We ran HSE06 on wurtzite Zn0.67Mg0.33O with Sc on 8.33% of the cation sites and compensating vacancies on 4.17% of the cation sites (stress-free, one quasi-random Zn26Mg16Sc4O48 cell, single domain) (remark: the same calculation in r2SCAN+rVV10 missed its lab check; uncertain, as one strain is very soft; functionals disagree widely) and found that its piezoelectric strain constant d33 is 30.8 pm/V.

We ran PBEsol on rescaled r2SCAN geometries on the bound Cl–vacancy pair, with the vacancy on the Ti site, in dititanium nitride (Ti2N) (space group P42/mnm, #136) (Cl next to 5 Ti and 4 N, including the vacancy's formation, Cl taken from HCl with release of H2, removed Ti referred to the pure element) (remark: not checked against measurements) and found that its heat of solution without zero-point correction is 3.88 eV and its E_sol incl. r2SCAN ZPE is 3.88 eV.

We ran HSE06 on an O atom (bonded to 2 Al at 1.69 Å with an angle of 123°; 2.5 Å into the amorphous Al2O3 from the interface) in a stack of overlayer of Al2O3 on (001)-oriented GaSb terminated by gallium atoms (remark: one small model of the interface) and found that its ground-state intrinsic atomic orbital charge q_IAO of O is -0.96 e.

When In on Hf's site next to Lu on Hf's site in monoclinic HfO2 (space group P21/c) (net spin 0 μB at charge 0 and 1 μB at charge -1) is calculated with HSE06 (remark: one charge is never the lowest (negative U); one vibration describes it poorly; such values missed their lab check), the effective mode energy in charge state 0, one-dimensional 0/-1 configuration coordinate is 77 meV, the S (q = -1, from the q = 0 geometry) is 140 and the effective mode energy in charge state -1, one-dimensional 0/-1 configuration coordinate is 28 meV.

When the dissociation of adsorbed cyclo[CH(SiI3)CHCHCHCH] into adsorbed Cp and SiI3 on the Si-terminated (10-11) surface of hexagonal MoSi2 is calculated with RPBE//rev-vdW-DF2, the forward activation barrier from the adsorbed reactant is 1.29 eV and the apparent activation energy relative to the gas-phase reactant is 1.19 eV.

We ran B3LYP-D4/C-PCM on the third intermediate in the aqueous cleavage of the Si-O bond of SiF3-OSi(OH)F2 (a cluster model of SiO2) by water (helped by H3PO4) (3 further explicit waters, etchant at 1 mol/L, associative path; at this point: adduct) and found that its Si–O distance to the leaving group is 2.002 Å.

When the O-transfer step from adsorbed CHCC(O)CHCHCC to the Rh(100) surface, CHCC(O)CHCHCC* → CHCCCHCHCC* + O* is calculated with rev-vdW-DF2 (remark: not checked against measurements), the reaction energy with each species adsorbed separately is -0.19 eV.

We ran r2SCAN+rVV10 on one NO molecule in TiSi2O6 with an amorphous structure (at one cell's bottleneck, in a ring of 2 Ti, 4 Si and 6 O atoms, centred 1.88 Å from the nearest atom of the undisturbed glass, closest contact N to O 2.46 Å) (remark: not checked against measurements; a learned potential made the glass; the search can miss sites where the gas takes an electron or reacts) and found that its Ea for permeation (highest transition state on the easiest route through the glass vs. the free gas) is 0.68 eV and its ΔZPE (permeation barrier) is 0.05 eV.

When Os incorporated on the Si sublattice (Os_Si) in β-silicon nitride (charge -1, spin 1/2, about Cs symmetry, nucleus: Si with 4 N at 1.67 to 1.73 Å, 3.15 Å from the atom with the most spin) is calculated with r2SCAN on HSE06 geometries, the atomic spin population (Voronoi partitioning) is 0.006 electrons.

When an In atom (bonded to 5 O; to 6 O without the defect; 3.21 Å from the defect) at interstitial H (charge -1; as H on metal; nearest metals In at 1.8 Å, In at 2.8 Å, Zn at 2.9 Å, Ga at 3.2 Å and In at 3.2 Å) in amorphous multicomponent oxide with In, Ga and Zn cations in a mole ratio of 10:1:1 is calculated with LAK on r2SCAN geometries (remark: such values missed their lab check, which had only other elements; a learned potential made the glass; usually not the lowest form at this charge; includes a lasting rearrangement of the glass), the QCC C_Q for In-115 is 227 MHz.

When a surface C atom (bonded to H and 3 C; 0.1 Å above the adsorbate-free surface's top heavy atom) beside reacted Hf(NMe2)4 (split into C8H23HfN4 (on C) and H (on C)) on clean diamond(100)-(2×1) surface with symmetric dimers (coverage 0.99 per nm²) is calculated with r2SCAN on r2SCAN+rVV10 geometries (remark: other products may be lower), the Q_Bader of C (ground state) is 0.02 e and the Bader charge on C in the core-hole state, including the charge of the hole is -0.99 e.

When an N atom (bonded to 2 C and Hf; one of 3 alike) of intact adsorbed Hf(NEtMe)4 on F-terminated amorphous SiO2 (4.1 F nm⁻²) (coverage 0.69 per nm²) is calculated with r2SCAN on r2SCAN+rVV10 geometries (remark: one small patch, and a learned potential made the glass; the surface is metastable, as it has a lower form), the Q_Bader of N (ground state) is -1.30 e, the Bader charge on N in the core-hole state, including the charge of the hole is -1.20 e, the core-hole-induced increase in the adsorbate's Bader electron count (overestimates CT) is 0.08 and the max–min spread in initial-state N 1s chemical shifts among like atoms is 0.24 eV.

We ran ωB97M-V/SMD//B3LYP-D4 on the aqueous cleavage of the Si-H bond of SiH2(GeH3)-H (a cluster model of SiGe) by water (helped by H3PO4) (3 further explicit waters, etchant at 1 mol/L, direct path with no adduct) (remark: this method missed its lab check; the change with temperature is unreliable) and found that its Δ‡G at 80 °C (greatest increase from the reactants or any preceding local minimum) is 148.5 kJ mol⁻¹, its log10 of the Eyring rate constant per bond (s⁻¹) at 80 °C and 1 M etchant is -9.1, its Δ‡G at 160 °C (greatest increase from the reactants or any preceding local minimum) is 163.8 kJ mol⁻¹ and its log10 of the Eyring rate constant per bond (s⁻¹) at 160 °C and 1 M etchant is -6.8.

We ran r²SCAN on Ge incorporated on the La sublattice (Ge_La) in hexagonal lanthanum oxide (net spin 0 μB at charge -1 and 1 μB at charge -2) (remark: one charge is never the lowest (negative U); from an extrapolated curve; such values missed their lab check) and found that its lattice relaxation energy in charge state -2, starting from the relaxed structure of charge state -1 is 1.63 eV.

When a surface Pt atom (bonded to 9 Pt, and to Si of the adsorbate; 0.2 Å above the adsorbate-free surface's top heavy atom) beside the adsorbed product of the step SiHMe3 → SiMe3* + H* on clean Pt(111) surface (coverage 0.94 per nm²) is calculated with RPBE ΔSCF on r2SCAN+rVV10 geometries (remark: its lab check passed, but had no case like this; the program warned about the relaxation's electronic state; the product may have lower forms), the Pt 4f7/2 binding energy (referenced to the Fermi level, calibrated to one measured line) is 71.32 eV and the XPS chemical shift of Pt 4f7/2 from the substrate component is 0.26 eV.

When an interstitial W atom (W_i) in α-beryllium oxide (in the lowest form on its migration path) is calculated with HSE06 (remark: a rival form or path lies close; the supercell may bias an open shell's anisotropy; not checked against measurements), the algebraically smallest eigenvalue of Pij, the elastic dipole tensor, in the +2 charge state with EF at the valence-band edge (positive if the crystal expands) is 24.5 eV, the intermediate principal value of the elastic dipole tensor (positive = expansive) for charge state +2, Fermi level at the VBM is 33.5 eV and the largest eigenvalue of the defect force-dipole tensor at charge +2, with the Fermi level at the valence band edge (positive when the defect expands the lattice) is 36.6 eV.

We ran r²SCAN on an In atom (neighbours O at 2.16, 2.23, 2.23, 2.27 and 2.31 Å; H at 1.86 Å; nearest metal Zn at 3.19 Å; 1.86 Å from the defect) at an O vacancy holding two H (charge +2; as one H on metal and a hydroxyl; the missing O was bonded to 2 In and 2 Zn; nearest metals Zn at 2.2 Å, In at 2.2 Å, Zn at 2.3 Å, In at 2.6 Å and In at 2.9 Å) in amorphous indium-zinc oxide (2:1 In:Zn) (remark: such values missed their lab check, which had only other elements; a learned potential made the glass; includes a lasting rearrangement of the glass) and found that its QCC C_Q for In-115 is -181 MHz and its electric field gradient asymmetry parameter is 0.83.

When gaseous Mo(EtCp)(CO) (name: carbonyl(ethylcyclopentadienyl)molybdenum) is calculated with PBE0-D3(BJ)//ωB97X-D3(BJ) (remark: a ground state's spin is unsure), the adiabatic electron affinity (EA_a) is 0.76 eV.

When the etch step Br2(g) → Br (on 1 O) + Br (on 3 Y) (Br2 breaking its Br-Br bond) on bare C-type (bixbyite) Y2O3(111) (1.94 nm² cell) is calculated with r2SCAN+rVV10, the vacuum-referenced highest occupied eigenvalue of the slab prior to the step is -5.72 eV, the pre-reaction lowest unoccupied energy level of the slab with respect to vacuum is -2.22 eV and the Δμz per cell (surface with adsorbed products − initial surface, z pointing out of the surface) is -0.26 e Å.

When NaCl-type GaN with 8.33% Zn and 8.33% Ge substitution on the cation sublattice (stress-free, one quasi-random Ga40Zn4Ge4N48 cell) is calculated with r2SCAN+rVV10, the Q_Bader(Ga), mean is 1.76 e, the Q_Bader(Ge), mean is 2.13 e, the Q_Bader(Zn), mean is 1.23 e and the Q_Bader(N), mean is -1.75 e.

We ran r²SCAN on a Zn atom (bonded to 4 O; 3.10 Å from the defect) at interstitial H (charge -1; as H on metal; nearest metals Zn at 1.6 Å, Ga at 2.1 Å, Ga at 2.4 Å, Zn at 3.0 Å and Zn at 3.1 Å) in amorphous gallium-zinc oxide (1:1 Ga:Zn) (remark: not checked against measurements; a learned potential made the glass; usually not the lowest form at this charge; without the cell's charged background, about 0.2 eV higher per unit of positive charge; with the core hole its sign may differ) and found that its initial-state chemical shift of the Zn 1s binding energy from its mean in the defect-free film is -0.09 eV and its Zn 1s binding energy shift without final-state effects, relative to the same atom in the absence of the defect is 0.00 eV.

When CdTe (F-43m) with Cu on 6.25% of the Cd sites (9.0×10²⁰ cm⁻³) (periodic array of neutral dopants, at the undoped r2SCAN+rVV10 lattice, no spin-orbit coupling) is calculated with r²SCAN (remark: not checked against measurements), the E_VBM − EF of the pure host at equal hole concentration with a homogeneous compensating background charge is 0.196 eV.

When CH3O on O/Ir(111) at an O precoverage of 9.7 atoms/nm² (1.03 nm² cell) is calculated with RPBE//rev-vdW-DF2 (remark: the same calculation in rev-vdW-DF2 missed its lab check on clean surfaces; the layer rearranges into a higher form than its reference, and a lower one may exist; the search may have missed a lower arrangement of the layer), the reaction energy to form it from the gases CH4, H2O and H2 is 2.45 eV and the change in adsorption energy relative to the clean surface (positive = weaker binding) is 0.46 eV.

We ran r²SCAN on Mg on Si's site next to P on Si's site in 4H-SiC (space group P63mc) (4H polytype, charge -1, on the Si site with 4 C at 1.88 to 1.89 Å) and found that its Bader charge on a single C atom at 1.2 Å from the defect centre is -2.55 e, its q_Bader(C) averaged over 2 atoms 2.4 Å from the defect center is -2.47 e, its q_Bader(C) averaged over 2 atoms 2.6 Å from the defect center is -2.75 e, its q_Bader(Si) averaged over 2 atoms 2.6 Å from the defect center is 2.74 e, its Bader charge on a single C atom at 3.2 Å from the defect centre is -2.50 e and its Bader charge on a single Si atom at 3.4 Å from the defect centre is 2.74 e.

When a vacancy of Si in ZrSiO4 (space group I41/amd) (net spin 0 μB at charge -2 and 1 μB at charge -3, in a metastable form at charge -2) is calculated with HISS (remark: one charge is never the lowest (negative U); a lower electronic state was found; one vibration describes it poorly; such barriers missed their lab check, and real ones can be far lower), the Eb,p (classical, CC diagram, q = -3 before capture) is 0.10 eV and the Marcus-theory energy barrier to hole capture, initial charge -3 is 0.11 eV.

When an O atom (bonded to 4 In at 2.10 to 2.34 Å) (the higher in coupling of 2 such) in glassy In2O3 (defect-free, quenched sample 6) is calculated with HSE06 on r2SCAN geometries (remark: such values missed their lab check; a learned potential made the glass), the ¹⁷O C_Q is 2.37 MHz.

We ran r²SCAN on an O atom (bonded to 1 In and 2 Ga at 1.88 to 2.08 Å) in amorphous In-Ga oxide (In:Ga = 1:5) (defect-free, quenched sample 8) (remark: such values missed their lab check; a learned potential made the glass) and found that its ¹⁷O C_Q is 6.16 MHz and its electric field gradient asymmetry parameter is 0.16.

We ran HSE06 ΔSCF on r2SCAN+rVV10 geometries on an N atom (in C4H13N2Si; bonded to 2 C and Si; one of 2 alike) of the adsorbed product of the step O-H* + SiH(NMe2)3 → O-SiH(NMe2)2* + HNMe2 on hydroxylated wurtzite ZnO(0001) with a bridging OH density of 5.6 × 10¹⁴ cm⁻² (coverage 0.92 per nm²) (remark: not checked against measurements; the slab has an unscreened polarization field; the product may have lower forms) and found that its ΔBE(N 1s) vs. N bonded to 2 C and Si in SiH(NMe2)3(g) is -1.43 eV.

We ran RPBE at r2SCAN's lattice on a Be–F defect pair (Be_Ga–F_i) in gallium nitride (GaN) (charge -1, Cs symmetry, local vibrational mode: the 3rd highest of 7, mostly of atoms other than the defect's F and Be) (remark: may lie within the host's longitudinal optical band) and found that its harmonic vibrational frequency is 737 cm⁻¹.

We ran HSE06 on an interstitial N atom (N_i) in IGZO (InGaZnO4) (space group P2/m, #10) (Ga and Zn ordered in rows, charge 0, spin 1/2, about Cs symmetry, nucleus: Ga with 1 N at 1.91 Å and 4 O at 1.93 to 1.94 Å, 1.91 Å from the atom with the most spin) (remark: the isotropic part lacks core polarization) and found that its smallest-magnitude principal value of the ⁶⁹Ga hyperfine tensor is -110 MHz, its intermediate-magnitude principal value of the ⁶⁹Ga hyperfine tensor is -115 MHz and its ⁶⁹Ga A-tensor eigenvalue of largest magnitude is -118 MHz.

When the second intermediate in the aqueous oxidation of the Al-As bond of Al(OH)2(H2O)-AsH2 (a cluster model of AlAs) by Br2 (3 further explicit waters, etchant at 1 mol/L, multistep oxidation; at this point: with the bond whole and no new group other than water on the metal after the oxidant has split) is calculated with B3LYP-D4/C-PCM, the Al–As distance to the leaving group is 2.688 Å.

When AlP (F-43m) with Se on 3.12% of the P sites (7.6×10²⁰ cm⁻³) (periodic array of neutral dopants, at the undoped r2SCAN lattice, no spin-orbit coupling) is calculated with TASK on r2SCAN geometries (remark: not checked against measurements), the cell volume times rms matrix element of the dopant potential between conduction states separated by 1.15 Å⁻¹ and lying 0.00 eV from the band edge is 85 eV Å³.